* bare Ru(0001) slab, reaction [C3H4F3S]* + HfCl4 → Cl* + [C3H4F3S]HfCl3 at a full inhibitor layer of CF3C2H4SH (bound by CF3C2H4SH → C3H4SF3* + ½ H2; 5.7 per nm²), less one molecule per cell,, 1.57 nm² cell: optB88-vdW//r2SCAN+rVV10 (remark: not checked against measurements; from a constrained structure, not a true saddle; the products lie above the transition state; the reference layer relaxed to a lower form; the top may be a constrained point on the way into the layer) ΔE‡ relative to the separated reactants 0.14 eV
* bare W(110) slab, reaction MoO2(acac)2 → MoO(acac)2* + O* (MoO2(acac)2 = bis(acetylacetonato)dioxomolybdenum) at a full inhibitor layer of butanethiol (bound by BuSH → C4H9S* + ½ H2; 6.1 per nm²), 1.48 nm² cell: r2SCAN+rVV10 (remark: not checked against measurements; from a constrained structure, not a true saddle) ΔE‡ relative to the separated reactants 5.29 eV, reaction barrier from the adsorbed state 5.99 eV, transition-state energy difference between the inhibited and uninhibited surfaces (inhibited − uninhibited, each at its best site) 11.55 eV
* bare Cu(110) slab, reaction HfCl4 → HfCl3* + Cl* at a full inhibitor layer of aniline (bound by aniline → C6H6N* + ½ H2; 3.7 per nm²), 1.08 nm² cell: optB88-vdW//r2SCAN+rVV10 (remark: not checked against measurements; from a constrained structure, not a true saddle; the inhibitors move aside, over an unknown barrier) ΔE‡ relative to the separated reactants 0.30 eV, reaction barrier from the adsorbed state 0.97 eV, transition-state energy difference between the inhibited and uninhibited surfaces (inhibited − uninhibited, each at its best site) 1.51 eV
* amorphous HfO2 with 6.7 OH per nm², reaction O-H* + HfCp(OMe)3 → O-Hf(OMe)3* + CpH (HfCp(OMe)3 = (cyclopentadienyl)trimethoxohafnium) at a full inhibitor layer of acetic acid (bound by AcOH + OH* → C2H3O2* + H2O; 6.7 per nm²), less one molecule per cell,, 1.19 nm² cell: rev-vdW-DF2//r2SCAN+rVV10 (remark: not checked against measurements; a surface atom is drawn up, over an unknown barrier; an unconfirmed saddle; one patch of a glass that a learned potential made) ΔE‡ relative to the separated reactants 0.89 eV, reaction barrier from the adsorbed state 1.53 eV, transition-state energy difference between the inhibited and uninhibited surfaces (inhibited − uninhibited, each at its best site) 2.17 eV
* amorphous Si3N4 with 4.3 NH2 and 4.3 NH per 100 Å² of surface, reaction Ru(tmm)(CO)3 → Ru(tmm)(CO)2* + CO (Ru(tmm)(CO)3 = tricarbonyl(trimethylenemethane)ruthenium) at a full inhibitor layer of pinacolborane (bound by HBpin + H* → BC6H12O2* + H2; 1.7 per nm²), 1.16 nm² cell: r2SCAN+rVV10 (remark: not checked against measurements; from a constrained structure, not a true saddle; its edge-sharing tetrahedra may be unusually reactive; one patch of a glass that a learned potential made; the constraint may raise the top; the slab has a lower form) ΔE‡ relative to the separated reactants 2.48 eV, reaction barrier from the adsorbed state 3.04 eV, transition-state energy difference between the inhibited and uninhibited surfaces (inhibited − uninhibited, each at its best site) 1.56 eV
* bare Mo(110) slab, reaction Ru(acac)2(CO)2 → Ru(acac)(CO)2* + acac* (Ru(acac)2(CO)2 = bis(acetylacetonato)dicarbonylruthenium), 1.54 nm² cell: optB88-vdW//r2SCAN+rVV10 (remark: r2SCAN+rVV10 missed its lab check on barriers; a higher saddle may lie on the way; a lower path may exist; a structure isn't fully relaxed; an unconfirmed saddle; the saddle may be that of another motion) ΔE‡ relative to the separated reactants -4.62 eV, largest Ea from a path minimum 0.51 eV
* hydroxylated hexagonal La2O3(0001) slab with a surface OH concentration of 10.0 nm⁻², reaction Ru(tmm)(CO)3 → RuC7H6O3* (in which the surface's O-H bond parts; Ru(tmm)(CO)3 = tricarbonyl(trimethylenemethane)ruthenium) at a full inhibitor layer of aniline (bound by aniline + OH* → C6H6N* + H2O; 3.3 per nm²), less one molecule per cell,, 1.20 nm² cell: optB88-vdW//r2SCAN+rVV10 (remark: not checked against measurements; the slab has a lower form; the surface has many forms, and lower ones may exist) ΔE‡ relative to the separated reactants -0.02 eV, reaction barrier from the adsorbed state 0.95 eV, transition-state energy difference between the inhibited and uninhibited surfaces (inhibited − uninhibited, each at its best site) 0.20 eV
* a-SiO2 slab with 4.1 surface OH per nm², reaction [C6H5O3P]H* + Ru(EtCp)2 → [C6H5O3P]Ru(EtCp)* + EtCpH (Ru(EtCp)2 = bis(ethylcyclopentadienyl)ruthenium) at a full inhibitor layer of phenylphosphonic acid (bound by PhPO3H2 + OH* → PC6H6O3* + H2O; 3.4 per nm²), less one molecule per cell,, 1.45 nm² cell: rev-vdW-DF2//r2SCAN+rVV10 (remark: not checked against measurements; an unconfirmed saddle; one patch of a glass that a learned potential made; the slab has a lower form) ΔE‡ relative to the separated reactants 1.75 eV, reaction barrier from the adsorbed state 2.51 eV
* wurtzite CoO(0001) with 5.7 bridging OH per nm² (a model of cobalt's native oxide), reaction O-H* + HfCl4 → O-HfCl3* + HCl at a full inhibitor layer of butylphosphonic acid (bound by BuPO3H2 → PC4H10O3* + H*; 2.8 per nm²), less one molecule per cell,, 1.40 nm² cell: HSE06-D3(BJ)//r2SCAN+rVV10 (remark: not checked against measurements; from a constrained structure, not a true saddle) ΔE‡ relative to the separated reactants -1.47 eV, reaction barrier from the adsorbed state 1.80 eV, transition-state energy difference between the inhibited and uninhibited surfaces (inhibited − uninhibited, each at its best site) 1.23 eV
* bare Co(0001) slab, reaction CoCp(CO)2 → Co(CO)2* + C5H5* (CoCp(CO)2 = dicarbonyl(cyclopentadienyl)cobalt) at a full inhibitor layer of acetylacetone (enol) (bound by Hacac → C5H7O2* + ½ H2; 2.7 per nm²), less one molecule per cell,, 1.47 nm² cell: r2SCAN+rVV10 (remark: not checked against measurements; from a constrained structure, not a true saddle; other bonds change too) ΔE‡ relative to the separated reactants -1.45 eV, reaction barrier from the adsorbed state 0.83 eV, transition-state energy difference between the inhibited and uninhibited surfaces (inhibited − uninhibited, each at its best site) 1.24 eV
* bare TiN(100), reaction MoCl5 → MoCl4* + Cl* at a full inhibitor layer of diethyl disulfide (bound by Et2S2 → 2 C2H5S*; 2.8 per nm²), 1.78 nm² cell: rev-vdW-DF2//r2SCAN+rVV10 (remark: not checked against measurements; the top may be a constrained point on the way into the layer) ΔE‡ relative to the separated reactants -0.53 eV, transition-state energy difference between the inhibited and uninhibited surfaces (inhibited − uninhibited, each at its best site) 4.30 eV
* Ge(100) (2×1) reconstructed surface with every dimer atom capped by one H, reaction Ge-H* + MoF6 → Ge-F* + MoHF5, 1.28 nm² cell: optB88-vdW//r2SCAN+rVV10 (remark: r2SCAN+rVV10 missed its lab check on barriers; a higher saddle may lie on the way; the path was followed in a higher electronic state) ΔE‡ relative to the separated reactants 0.22 eV